Computed values

| formula | symmetry | system | theory | remark | result | measured |
|---|---|---|---|---|---|---|
| wurtzite MgTe | P63mc | +3% biaxial strain in the (0001) plane, other dimensions held | HSE06 | - | theoretical E$_g$^dir 2.924 eV; strain energy per atom 15.31 meV per atom; average in-plane stress (σ$_{xx}$ + σ$_{yy}$)/2 (tensile > 0) 2.309 GPa | unstrained MgTe (β, wurtzite, P63mc): band gap 3.49 eV (direct) |
| SiGe | P3m1 | - | r²SCAN | - | mean atomic volume 21.3 Å3/atom | - |
| AlZn | I41/amd | - | SG4 | - | basal-plane ρλ 5.771 10⁻¹⁶ Ω m²; out-of-plane (c-axis) ρλ product 6.445 10⁻¹⁶ Ω m² | - |
| Ta$_3$NbSe$_8$ | R$\bar{3}$m, no. 166 | - | r2SCAN+D3(BJ) | - | mass per unit volume 7.810 g/cm^3; nearest-neighbor distance averaged over all atoms 2.590 Å; a 6.966 Å; lattice parameter c 19.24 Å; average distance from Ta to its 6 nearest neighbors 2.589 Å; average distance from Nb to its 6 nearest neighbors 2.602 Å | - |
| La3O4Br | P4/mmm | - | optB86b-vdW | - | mean atomic volume 19.6 Å3/atom | - |
| 2H delafossite AuAlO$_2$ | - | - | LAK | - | mean atomic volume 11.5 Å3/atom | - |
| Hf$_2$Zr$_2$P | P$\bar{3}$m1, no. 164 | - | HSE06 | without LO-TO splitting | top zone-centre optical mode 384 cm-1 | - |
| CdGa2Te4 | P-42m | - | PBEsol | - | lowest zone-center optical phonon frequency (negative if imaginary) 44.08 cm-1 | - |
| Ru$_2$Rh$_4$In$_5$Ga | I4mm, no. 107 | uniaxial strain ∥ [110]: +2% | r²SCAN | without LO-TO splitting | top zone-centre optical mode 231 cm-1 | - |
| Mo$_3$HfCN$_3$ | P4mm, no. 99 | - | PBEsol | - | DOS within ~0.2 eV of E$_F$ 0.565 states/eV per atom | - |
| KPO3 | R3m | - | SCAN | - | electron band mass 0.63 m_e | - |
| BeCdSeTe | Pmm2, no. 25 | - | r2SCAN+D3(BJ)-ATM | - | highest Γ-point phonon frequency of the simulation cell 465.1 cm-1; mixing enthalpy with respect to P$\bar{4}$m2 Be$_2$SeTe and P$\bar{4}$m2 Cd$_2$SeTe 66.20 meV per atom | - |